{"formula": "clean Si(001)-2×1", "case": "band of the bend of SiH bonded to three Si (2 modes per cell) at the reacting site after the step Si2H6(g) → Si2H5* + H* (at the two atoms of one dimer (bare Si and bare Si)), 2.4 nm² cell", "xc": "GGA-PBEsol", "remark": "not checked against measurements; the product may have lower forms; rough, from few k-points", "sum of the two in-plane components of the infrared intensity per cell [km/mol]": 530}
{"formula": "(101)-oriented alpha-cristobalite SiO2 with 4.9 Q3 Si-OH surface sites per nm²", "case": "band of the O-H stretch of weakly hydrogen-bonded OH bonded to Si (the higher in wavenumber of 2 such; one mode per cell) at the reacting site before the step Hf-O-H* + HfCl4 → Hf-O-HfCl3* + HCl (earlier: HfCl4 binds at O-H and loses Cl as HCl, then H2O replaces the grafted group's Cl with OH, releasing HCl (three times)), in-plane cell area of 1.6 nm²", "xc": "r2SCAN+rVV10", "remark": "not checked against measurements", "surface-normal component of the infrared intensity per cell [km/mol]": 15}